DFT results

monoclinic SnHgAg2Te2S2 [C2, No. 5], La_Hg by DD-RSH-CAM -> E(1+/0) - E_VBM 0.78 eV, E_CBM - E(1+/0) 0.00 eV
rhombohedral ordered CaSe0.5S0.5 (10-17) [R-3m, No. 166], terminated by a half layer of S, with Ca beneath, from the bulk band edges by r²SCAN -> ionization potential (IP) 5.3 eV
monoclinic Ca2Sb2S5 (100) [P21/c, No. 14], S-terminated, with Ca beneath, from the bulk band edges by HSE -> ionization potential (IP) 5.0 eV
trigonal Bi2Ca2Se5 [P-3m1, No. 164], Li_Ca by DD-RSH-CAM -> E(0/1-) - E_VBM 0.01 eV, E_CBM - E(0/1-) 1.51 eV
monoclinic Au2CsF7 [C2/c, No. 15], small hole polaron by r²SCAN -> trapping energy E_trap 0.80 eV, trap level above the valence band edge 1.92 eV, strain energy of the distorted lattice 1.12 eV, hopping barrier 0.35 eV
trigonal RuNb2 (10-10) [P-3m1, No. 164], NbRu-terminated, with 2 Nb beneath by r²SCAN -> scalar surface stress ½ Tr f (positive if tensile) 2.0 N/m
monoclinic GaScO3 (100) [C2/c, No. 15], Ga-terminated, with O beneath, from the bulk band edges by r²SCAN -> ionization potential (IP) 7.9 eV
stannite copper cadmium tin sulphide, Sb_Sn, optimal growth conditions for forming the defect by r²SCAN with HSE06 band edges -> defect formation enthalpy with the Fermi energy at midgap 0.82 eV